First-principles data

Calculations on Nb8Fe(001) in Fmmm (6.8 Å thick film) with MACE-MPA-0 (machine-learned potential) yield a surface energy of 2.17 J/m². With SG4, we obtain for the (11-20) surface of GeC in P-6m2 (6.4 Å film) (remark: doubtful: it includes the strain energy of another functional's geometry) a surface energy of 1.91 J/m². With r2SCAN, we obtain for Hf2Rh6C(111) in Fm-3m (9.2 Å thick film) a surface energy of 2.46 J/m². With PBEsol, we obtain for BaPtGa(100) in P4/nmm (11.6 Å thick film) a surface energy of 0.73 J/m². With r2SCAN, we obtain for InGa2As2Sb(010) in Cm (4.2 Å thick film) a surface energy of 0.47 J/m². Calculations on Ta3Ga2N(001) in P4132 (5.2 Å thick film) with PET-MAD-S 1.6 (machine-learned potential) yield a surface energy of 2.46 J/m². Calculations on Ti3Co2Au3(10-10) in P-62m (5.9 Å thick film) with r2SCAN yield a surface energy of 2.44 J/m². Calculations on HfZrAg(100) in P4/nmm (4.6 Å thick film) with HSE06 (remark: doubtful: it includes the strain energy of another functional's geometry) yield a surface energy of 1.71 J/m². With MACE-MPA-0 (machine-learned potential), we obtain for Ag3Cd2BiO6(010) in C2/m (15.2 Å thick film) a surface energy of 0.49 J/m². Calculations on Ag2GeS2Se(110) in Cmc21 (12.0 Å thick film) with HSE12s (remark: doubtful: it includes the strain energy of another functional's geometry) yield a surface energy of 0.26 J/m². Calculations on the (010) surface of Ca2Zn3In in Cm (9.1 Å film) with optPBE-vdW (remark: doubtful: it includes the strain energy of another functional's geometry) yield a surface energy of 0.91 J/m². With r²SCAN+SOC, we obtain for PtAgBi2(10-10) in P-3m1 (11.5 Å thick film) a surface energy of 0.56 J/m². Calculations on VPd2NiGe2(001) in P21/m (14.4 Å thick film) with PBEsol yield a surface energy of 2.00 J/m². With HISS, we obtain for Nb4SnC2S(11-20) in P-6m2 (4.9 Å thick film) (remark: doubtful: it includes the strain energy of another functional's geometry) a surface energy of 2.10 J/m². Calculations on the (10-10) surface of Ca2Au3Zn6 in P-62m (13.2 Å film) with PET-OMat-S (machine-learned potential) yield a surface energy of 0.75 J/m². With HSE06, we obtain for BaNiSb(001) in P213 (3.4 Å thick film) (remark: doubtful: it includes the strain energy of another functional's geometry) a surface energy of 0.60 J/m². Calculations on the (11-20) surface of Rb2YScS4 in P-3m1 (5.9 Å film) with HSE06 yield a surface energy of 0.62 J/m². Calculations on ordered YTe0.5S0.5(11-20) in R3m (4.0 Å thick film) with HSE06 (remark: doubtful: it includes the strain energy of another functional's geometry) yield a surface energy of 0.83 J/m². With HSE06, we obtain for Ca6O5F(010) in C2/m (5.1 Å thick film) (remark: doubtful: it includes the strain energy of another functional's geometry) a surface energy of 1.52 J/m². Calculations on La2Rh2Au(100) in P4/mbm (3.7 Å thick film) with r²SCAN+D3(BJ) yield a surface energy of 1.27 J/m². Calculations on BaIrNiSi2(100) in I-4m2 (4.0 Å thick film) with HSE06 (remark: doubtful: it includes the strain energy of another functional's geometry) yield a surface energy of 1.25 J/m². Calculations on Na2LiRhH6(110) in Fm-3m (5.1 Å thick film) with LDA (remark: doubtful: it includes the strain energy of another functional's geometry) yield a surface energy of 0.59 J/m². Calculations on the (100) surface of Nb6VPd in I4/mmm (4.6 Å film) with HSE06 (remark: doubtful: it includes the strain energy of another functional's geometry) yield a surface energy of 2.27 J/m². Calculations on the (010) surface of Ag2MnCr2S6 in C2/m (10.2 Å film) with HSE06 yield a surface energy of 0.61 J/m².